ωB97X-D3(BJ) run on gaseous MnCp(CO)2(NH3)⁺, doublet, cation of: amminedicarbonyl(cyclopentadienyl)manganese finished: Hirshfeld spin population on each carbonyl ligand = 0.00, Hirshfeld spin population on the ammine ligand = 0.02